With RPBE ΔSCF on r2SCAN+rVV10 geometries, we obtain for a C atom (in C5HF6O2; bonded to H and 2 C, and to 2 Ta of the surface) of reacted hexafluoroacetylacetone (enol) (split into C5HF6O2 (on Ta) and H (on Ta)) on bare θ-TaN(0001), ending in Ta (coverage 1.12 per nm²) (remark: not checked against measurements; the surface is metastable, as it has a lower form; other products may be lower) a core-level C 1s binding-energy shift (relative to C bonded to H and 2 C in gaseous Hhfac, after adding the adsorbate-free surface's work function) of -1.94 eV. With r2SCAN+rVV10//rev-vdW-DF2, we obtain for the reaction Ti(N(CH3)2)3(Cp)* → Ti(N(CH3)2)3* + (Cp)* on Si-terminated C54-TiSi2(111) precovered with 3.3 N(CH3)2 per nm² (1.82 nm² cell) (remark: the same calculation in rev-vdW-DF2 missed its lab check on clean surfaces' barriers; it binds differently on the clean surface) a ΔEa,app (covered − clean), with gas-phase reference states of 1.77 eV.